DFT results

[r2SCAN meta-GGA] Ti4Pd4Zn in I4/mmm, neutral Pd vacancy, vs. pure elements, 27 atoms/cell: formation enthalpy = 2.3 eV
[vdW-DF-cx] MgLa2Zn in P4/mmm: electronic DOS in a window of about ±0.2 eV centered on the Fermi energy = 0.891 states/eV per atom, average band velocity magnitude at EF = 3.265 10⁵ m/s
[HSE06 hybrid DFT] Rh3Co7 in Amm2 (remark: doubtful: it includes the strain energy of another functional's geometry): formation energy per atom = -0.1 eV/atom
[HSE06 hybrid DFT] Pt2Ge in P31m, Ni substituting for Pt (11-fold site), 1 in 18: ΔE_sub = 0.4 eV
[r2SCAN meta-GGA] ordered Hg0.6Zn0.4Se0.2Te0.8 in Imm2, (010) surface, film thickness 4.4 Å: γ_surf = 0.2 J m-2
[vdW-DF-C09] NaLiMnI2Br2 in C2: harmonic mean of the directional hole effective masses = 2.365 m₀, largest local magnetic moment (spin contribution) = 4.459 Bohr magnetons
[BLYP] TiMoNi2Al4 in Pmm2, neutral Ni vacancy (next to 6 Al, 4 Ni and 2 Ti), vs. pure elements, 32 atoms/cell (remark: doubtful: it includes the strain energy of another functional's geometry): formation enthalpy = 0.9 eV
[MS0] ordered GaTe0.5Se0.5 in C2/m, two-dimensional crystal, layer count 3: harmonic mean of the directional hole effective masses = 2.108 m₀